DFT results

* V_O near the a-HfO2/a-In3GaZn2O8 interface, 3.4 Å from interface 1 in a-HfO2, coordinated by 3 Hf: hybrid DFT (HSE06) (remark: one site in one model; one charge is only metastable; the defect moves or rebonds away from this site; not converged with the cell's size; a lower structure may be missing; this method missed its lab check; includes rebonding) vertical CTL (+1 → +2) referenced to the VBM of a-In3GaZn2O8 1.53 eV, configuration coordinate displacement ΔQ for the +2/+1 transition 21.8 amu^½ Å
* V_O near the a-Al2O3/a-In3GaZn2O8 interface, 3.9 Å from interface 1 in a-In3GaZn2O8, coordinated by 1 Ga, 2 In and 1 Zn: hybrid DFT (HSE06) (remark: one site in one model; one charge is only metastable; the defect moves or rebonds away from this site; not converged with the cell's size; a charge may be bound only by the small cell; a lower structure may be missing; this method missed its lab check; includes rebonding) vertical CTL (+1 → +2) referenced to the VBM of a-In3GaZn2O8 1.14 eV, configuration coordinate displacement ΔQ for the +2/+1 transition 35.3 amu^½ Å